When Rb2S4SrZn2 [C2/m, monoclinic] is calculated with HLE16, the CBM effective mass is 0.46 mₑ.